## ordered SrAl0.5Ga0.5SnH [P3m1]
MACE-MPA-0 (machine-learned potential) results
elastic constant C44: 30.92 GPa
Poisson's ratio (Hill average): 0.238
longitudinal speed of sound in a polycrystal: 4.035 km/s
transverse speed of sound in a polycrystal: 2.365 km/s
elastic Debye temperature: 278.5 K

## β-Y2Si2O7 [C2/m]
MACE-MPA-0 (machine-learned potential) results
bulk modulus: 133 GPa
lab value: Y2Si2O7 (γ, P21/c): bulk modulus = 112 GPa (ceramic)

## C4H12Ag2N4O8Pt [P21/c]
r2SCAN+D3(BJ) results
mean electron effective mass: 1.99 electron masses

## Sc2Ni11AuIn2 [I4/mmm]
DFT (PBEsol) results
density of states within about 0.4 eV of the Fermi level: 1.020 states/eV per atom
spin polarisation near the Fermi level: -16.94 %
largest spin moment on one atom: 0.187 μB